Calculated properties

With DFT-HSE06, we obtain for GdTeSe2O [P4/nmm] a calculated band gap of 0.0 eV. With DFT-PBEsol, we obtain for LaIrC2 [Cmcm] a bulk modulus of 183 GPa. Calculations on CaC2N2Se2 [C2/c] with DFT-r2SCAN yield a lattice constant a of 10.19 Å, a lattice constant b of 6.580 Å, a lattice constant c of 7.898 Å, a density of 3.136 g/cm³, a mean distance to the nearest neighbour of 1.542 Å and a β of the conventional cell of 90.10 °. With DFT (LDA), we obtain for HfPb2 [P4/nmm] a density of states within about 0.2 eV of the Fermi level of 0.730 states/eV per atom. Calculations on Y5SbBi4 [Immm] with DFT-HSE06 yield a calculated band gap of 0.0 eV. With DFT-r2SCAN, we obtain for Si [P21/m] (at 6 GPa) a longest distance from Si to its first shell of neighbours of 2.350 Å and a change in volume of -5.862 %. Calculations on AgAl3 [C2/c] with HISS yield a density of states within about 0.2 eV of the Fermi level of 0.272 states/eV per atom. With DFT-HSE06, we obtain for Cs2PbBr6 [Fm-3m] (on the lattice of Cs2TiBr6) a mean distance to the nearest neighbour of 2.958 Å and a mean distance from the Pb site to its 6 nearest neighbours of 2.696 Å.